{"formula": "O8 P2 Sr1 Ti1", "sg": "P-3", "xc": "HISS+SOC", "calculated smallest valence-to-conduction band gap at the same k-point [eV]": 5.331, "shear modulus (VRH average) [GPa]": 29.86, "Young's modulus E in the Hill approximation [GPa]": 74.01, "C11 [GPa]": 90.27, "C12 [GPa]": 4.65, "C13 [GPa]": 40.46}
{"formula": "As2 Ga4 P1 Sb1", "sg": "Pmm2", "xc": "PBE0", "calculated smallest valence-to-conduction band gap at the same k-point [eV]": 1.676}
{"formula": "Bi1 Na7 O6", "sg": "R3", "xc": "r²SCAN+D3(BJ)-ATM", "calculated smallest valence-to-conduction band gap at the same k-point [eV]": 1.968}
{"formula": "Cd1 Pb3 S4", "sg": "C2/m", "xc": "mBJ", "calculated smallest valence-to-conduction band gap at the same k-point [eV]": 1.885}
{"formula": "chalcopyrite-type zinc silicon phosphide", "case": "+1% biaxial strain in the (001) plane", "xc": "DFT-HSE06", "calculated smallest valence-to-conduction band gap at the same k-point [eV]": 1.894, "measured": "unstrained ZnSiP2 (chalcopyrite, I-42d): smallest direct gap = 2.96 eV (298 K, at Gamma)"}
{"formula": "As1 Hg1 I3 Zn2", "sg": "Pm", "case": "+2.4% biaxial strain in the (010) plane, other dimensions held", "xc": "AM05", "calculated smallest valence-to-conduction band gap at the same k-point [eV]": 0.802}
{"formula": "Br3 Te1", "sg": "Cm", "case": "at 1 GPa", "xc": "HSE06+D3", "calculated smallest valence-to-conduction band gap at the same k-point [eV]": 2.938}
{"formula": "Hg1 P2", "sg": "Pna2_1", "xc": "MS-PBEl", "calculated smallest valence-to-conduction band gap at the same k-point [eV]": 1.597}